Computed values

crystal; symmetry; case; functional; remark; mean distance from Au to its 2 nearest neighbours [Å]
Rb2CuAuC4; P4/mmm, #123; superlattice period 1 + 1; DFT-r2SCAN; doubtful: two programs disagree under PBEsol; 1.977
LaAuO2; P2/c, #13; -; DFT-HSE06; -; 2.051